| compound | system | method | remark | potential energy relative to the slab at rest and the projectile at infinity [eV] |
|---|---|---|---|---|
| α-quartz SiO2(0001) with 9.7 geminal silanol groups/nm², dosed with 2.8 HF/nm² | one impact of a neutral 25 eV Ar atom, incident along the normal, on a line that passes 1.49 Å from H 2.4 Å above the top and 1.65 Å from O 1.6 Å above the top, slab at 0 K, at the moment of the greatest force on the projectile | RPBE on r²SCAN geometries | not checked against measurements; one trajectory, not a mean | 9.87 |